crystal, symmetry, system, method, average volume per atom [Å^3/atom]
Ge7Si, P3m1, "(0001) biaxial strain, ε = -1%", GGA-PBE, 23.1